Calculated properties

Calculations on glassy SiO₀.₂₇N₁.₁₅ with r2SCAN+rVV10 (remark: a learned potential made the glass) yield a dens. of 2.997 g/cc, a Young's modulus of 238 GPa, a mean coordination of the cations of 4.02, a bond length (mean) of 1.725 Å and a formation energy per atom of -1.38 eV per atom.

Calculations on glassy Ga₁₂Si₆Te₅₉S₂₃ (at.%) with r2SCAN+D3 (remark: a learned potential made the glass) yield a formation energy per atom of -0.205 eV per atom.

Calculations on glassy Si₀.₆₉Ta₀.₁₈Sc₀.₁₃O₁.₇₆N₀.₁₇ with a learned potential yield a dens. of 3.421 g/cc, a number of atoms per unit volume of 68.44 atoms/nm³ and an average cation CN of 4.374.

With r2SCAN meta-GGA, we obtain for glassy SiO₂–La₂O₃ (91.9 mol% SiO₂, 8.1 mol% La₂O₃) (remark: a learned potential made the glass) a formation energy per atom of -3.034 eV per atom.

Calculations on glassy La₂O₃–ZrO₂–HfO₂–TiO₂ (46 mol% La₂O₃, 23.4 mol% ZrO₂, 17.5 mol% HfO₂, 13.1 mol% TiO₂) with r2SCAN meta-GGA (remark: a learned potential made the glass) yield a DC dielectric constant of 25.1.

With r2SCAN with HSE06's shift, we obtain for amorphous Hf54Si24Al11Mg11 oxide (remark: a learned potential made the glass) a theoretical optical band gap (Tauc) of 5.87 eV and an index of refraction at 633 nm of 1.872.

Calculations on glassy Ge₂₃Sb₄₇Te₃₀ (at.%) with r2SCAN with HSE06's shift (remark: a learned potential made the glass) yield an index of refraction at 1550 nm of 5.457.

Calculations on glassy Zr₀.₅₄Sr₀.₄Sc₀.₀₆O₁.₁₄N₀.₂₉ with r2SCAN with HSE06's shift (remark: a learned potential made the glass) yield a theoretical optical band gap (Tauc) of 3.81 eV and an index of refraction at 633 nm of 2.113.

With r2SCAN meta-GGA, we obtain for glassy SnO₂–ZrO₂–In₂O₃ (60.9 mol% SnO₂, 30.4 mol% ZrO₂, 8.7 mol% In₂O₃) (remark: a learned potential made the glass) a DC dielectric constant of 16.6.

With HSE06 hybrid DFT, we obtain for glassy As₁₉Te₁₇.₈Se₆₃.₂ (at.%) (remark: a learned potential made the glass) a theoretical E_g excluding tail states of 1.90 eV.

Calculations on amorphous Hf64Si29La7 oxynitride with 12% N with r2SCAN meta-GGA (remark: a learned potential made the glass) yield a DC dielectric constant of 14.2.

Calculations on glassy Ge₃₂As₁₁Sb₁₉Te₃₈ (at.%) with r2SCAN+rVV10 (remark: a learned potential made the glass) yield a dens. of 5.531 g/cc, a Young's modulus of 28.7 GPa, a mean coordination number of 3.01, a bond length (mean) of 2.683 Å and a formation energy per atom of 0.0701 eV per atom.

With r2SCAN+rVV10, we obtain for glassy Ga₁₈Ge₅₀Se₃₂ (at.%) (remark: a learned potential made the glass) a dens. of 5.000 g/cc, a Young's modulus of 59.3 GPa, a mean coordination number of 3.54, a bond length (mean) of 2.469 Å and a formation energy per atom of -0.145 eV per atom.

Calculations on glassy Ge₄₅As₁₇Se₃₈ (at.%) with r2SCAN meta-GGA (remark: a learned potential made the glass) yield a DC dielectric constant of 18.1.

Calculations on amorphous Si17As6Se57Te20 with r2SCAN with HSE06's shift (remark: a learned potential made the glass) yield an index of refraction at 1550 nm of 2.732.

Calculations on glassy SiO₂–Al₂O₃–MgO (50.6 mol% SiO₂, 20.5 mol% Al₂O₃, 28.9 mol% MgO) with r2SCAN meta-GGA (remark: a learned potential made the glass) yield a DC dielectric constant of 6.60.

With r2SCAN+rVV10, we obtain for amorphous Si72Sr28 oxynitride with 13% N (remark: a learned potential made the glass) a dens. of 3.054 g/cc, a Young's modulus of 68.9 GPa, a mean coordination of the cations of 4.72, a bond length (mean) of 2.015 Å and a formation energy per atom of -2.82 eV per atom.

Calculations on glassy SnO₂–Ga₂O₃–ZnO–Al₂O₃ (49.7 mol% SnO₂, 16.1 mol% Ga₂O₃, 26.1 mol% ZnO, 8.1 mol% Al₂O₃) with r2SCAN meta-GGA (remark: a learned potential made the glass) yield a DC dielectric constant of 13.2.

Calculations on glassy Al₂O₃–TiO₂–HfO₂ (52.7 mol% Al₂O₃, 36.6 mol% TiO₂, 10.7 mol% HfO₂) with r2SCAN with HSE06's shift (remark: a learned potential made the glass) yield a theoretical optical band gap (Tauc) of 4.33 eV and an index of refraction at 633 nm of 1.909.

With r2SCAN with HSE06's shift, we obtain for glassy Ge₂₃P₇Se₃₉S₃₁ (at.%) (remark: a learned potential made the glass; this method failed a lab check: Tauc gap, between like materials) a theoretical optical band gap (Tauc) of 1.97 eV.

Calculations on glassy B₂O₃–P₂O₅–SiO₂ (43.8 mol% B₂O₃, 21.5 mol% P₂O₅, 34.7 mol% SiO₂) with r2SCAN+rVV10 (remark: a learned potential made the glass) yield a dens. of 2.239 g/cc, a Young's modulus of 47.6 GPa, a mean coordination of the cations of 3.59, a bond length (mean) of 1.481 Å and a formation energy per atom of -2.53 eV per atom.

With r2SCAN with HSE06's shift, we obtain for glassy Si₀.₇₅Al₀.₁₉Y₀.₀₆O₀.₅N₀.₉₂ (remark: a learned potential made the glass) a theoretical optical band gap (Tauc) of 4.83 eV and an index of refraction at 633 nm of 1.896.

Calculations on amorphous Ti73Ta18Si9 oxide with r2SCAN meta-GGA (remark: a learned potential made the glass) yield a DC dielectric constant of 21.2.

With r2SCAN meta-GGA, we obtain for glassy HfO₂–La₂O₃ (75.8 mol% HfO₂, 24.2 mol% La₂O₃) (remark: a learned potential made the glass) a DC dielectric constant of 22.8.